DFT results

Task: estimate the PET-MAD-S 1.6 (machine-learned potential) result for CoZnPt<sub>2</sub>O<sub>4</sub> (space group P2/m) (ε<sub>biax</sub> = -3% in the (100) plane).
Answer: energy relative to the unstrained structure 26.81 meV atom⁻¹ and direction-averaged in-plane stress σ<sub>ip</sub> (positive for tension) -13.67 GPa

Q: What does GFN1-xTB (tight binding) give for Bi2Se (space group P-3m1) (+2.4% biaxial strain in the (10-10) plane, other dimensions held)?
A: The energy relative to the unstrained structure is -7.073 meV atom⁻¹ and the direction-averaged in-plane stress σ<sub>ip</sub> (positive for tension) is 1.275 GPa.

Q: What does PBE+D3(BJ) give for Ga<sub>8</sub>Se<sub>7</sub>S (space group P3m1) (ε<sub>biax</sub> = -1% in the (0001) plane)?
A: The energy relative to the unstrained structure is 1.923 meV atom⁻¹ and the direction-averaged in-plane stress σ<sub>ip</sub> (positive for tension) is -1.181 GPa.

Q: What does GFN1-xTB (tight binding) give for AlGa<sub>3</sub>O<sub>6</sub> (space group Cm) (uniaxial strain ε = +1.6% along [010])?
A: The energy relative to the unstrained structure is 1.482 meV atom⁻¹ and the stress along the uniaxial loading direction (positive for tension) is 2.651 GPa.